First-principles data

cobalt disilicide (space group Fm-3m, cubic), brittle cleavage along a (111) sheet of Sn solutes occupying Si lattice sites, fluorite lattice, Sn sheet at 2.05 per nm² = 1 per 4 2D primitive cells, neutral cell, interplanar spacing at the cut 1.53 Å, Si termination on both cleaved faces; r2SCAN+rVV10 on r2SCAN geometries (remark: not checked against measurements); change in the work of rigid separation from the pure host value, per tin atom -1.25 eV; peak cohesive stress in unrelaxed cleavage, approximated by the stress at r2SCAN's peak-stress opening 27.6 GPa; relative change in peak traction compared with the pure crystal, estimated at the r2SCAN peak opening -13.1 %
deposition of TiSi(s) from Ti(C₆H₆)₂(g) and 1/2 Si₂H₆(g), releasing 2 C₆H₆(g) and 3/2 H₂(g); RPBE//rev-vdW-DF2 (remark: this method missed its lab check, putting depositions too far uphill); electronic energy change of the reaction, ΔE -2.00 eV; Gibbs free energy change at 200 °C for gaseous reactants and products each at 1 bar -3.11 eV; Gibbs free energy change at 300 °C for gaseous reactants and products each at 1 bar -3.34 eV; Gibbs free energy change at 400 °C for gaseous reactants and products each at 1 bar -3.56 eV
Si0.5Ge0.5(100)-(2×1), with one H on each dimer atom, reaction Si-H* + Ti(NMe2)4 → Si-Ti(NMe2)3* + HNMe2 (ligand exchange on a hydrogen-ended surface), 1.22 nm² cell; r2SCAN+rVV10 (remark: one random arrangement of the alloy; the saddle covers only part of the step); d(H–N) at the TS (bond formed) 1.29 Å; d(Ti–Si) at the TS (bond formed) 4.38 Å; TS bond length of the Si–H bond that is cleaved 1.85 Å; TS bond length of the Ti–N bond that is cleaved 2.03 Å; lower bound on the imaginary frequency of the transition state 816 cm^-1
product complex of the gas-phase abstraction Ir(Me-amd)(CO)2 + O → Ir(CH3NC(CH3)NCH2)(CO)2 + OH, triplet; Me-amd: N,N'-dimethylacetamidinate; ωB97M-V//ωB97X-D3(BJ) (remark: not checked against measurements); ΔH_298 with respect to the isolated reactants -181.3 kJ mol⁻¹